We ran r²SCAN on a B–Cu defect pair (B_Si–Cu_i) in quartz (silicon dioxide) (P3_221, no. 154) (charge 0, atom: B with 4 O at 1.42 to 1.54 Å, part of the defect) and found that its ground-state Bader charge of B is 2.44 e.